DFT (PBEsol) run on ZrTiN2 [R-3m], neutral Zr vacancy, 28-atom cell finished: density of states within about 0.4 eV of the Fermi level = 0.292 states/eV per atom
optB88-vdW run on PtSnZr2S8 [C2/m, monoclinic] (remark: doubtful: it includes the strain energy of another functional's geometry) finished: energy of mixing from ZrPtS4 and ZrSnS4 in the P2/m structure = 1.063 meV/atom
DFT-LDA run on ordered Sc0.75Al0.25N [R-3m, rhombohedral] (remark: doubtful: it includes the strain energy of another functional's geometry) finished: formation energy = -2.33 eV per atom
DFT (PBE) run on MgCdSSe [R3m, rhombohedral] finished: volume = 26.3 Å³ per atom
MACE-MPA-0+D3(BJ) (machine-learned potential) run on NaGeNO [Pca21], (100) surface, 14.0 Å film finished: surface energy = 1.22 J/m²
PET-OMat-S+D3(BJ) (machine-learned potential) run on NiCu2 [Fm-3m], Mn substituting for Ni, 1 in 8 finished: substitution energy = 0.43 eV
PW91 run on Ti2ZrHf2N5 [I4/mmm, tetragonal] (remark: doubtful: it includes the strain energy of another functional's geometry) finished: formation energy = -1.95 eV per atom
DFT (PBE) run on Zn3SeTe2 [Cmc2_1, orthorhombic], neutral V_Te (site 2 of 2), periodic cell with 24 atoms finished: mean outward shift of the defect site's first shell of neighbours = -0.037 Å, largest shift of a host atom = 1.223 Å
DFT-LDA run on Ge2Sb2Te5 (010) [Cm, monoclinic], 12.2 Å thick layer (remark: doubtful: it includes the strain energy of another functional's geometry) finished: surface energy = 0.26 J/m²
r2SCAN meta-GGA run on ordered Si0.5Ge0.5 [P3m1, trigonal], neutral V_Ge, supercell of 36 atoms, under silicon-rich conditions (remark: doubtful: it includes the strain energy of another functional's geometry) finished: formation energy = 3.38 eV
PBE+D3 run on CdMgSi2As4 [I-4, tetragonal] finished: formation energy = -0.24 eV per atom
LAK run on GaInAsSb (11-20) [R3m, rhombohedral], 8.8 Å thick layer finished: computed band gap = 1.17 eV